| compound | symmetry | case | functional | remark | change in work of separation per Bi solute atom vs. the undoped crystal, without surface relaxation [eV] | σ<sub>max</sub> of the rigid traction–separation curve (estimated at the r²SCAN peak position) [GPa] | peak traction change Δσ<sub>max</sub>/σ<sub>max</sub>,0 relative to the pure crystal (estimated at the r²SCAN peak opening) [%] |
|---|---|---|---|---|---|---|---|
| Rh | Fm-3m | cleavage through a sheet of Bi on Rh sites in the (111) plane, 4.0 Bi per nm² or 1 per 4 primitive cells of the plane, neutral cell, cut between atomic planes 2.19 Å apart | RPBE on rescaled r2SCAN geometries | not checked against measurements | -1.62 | 21.8 | -26.8 |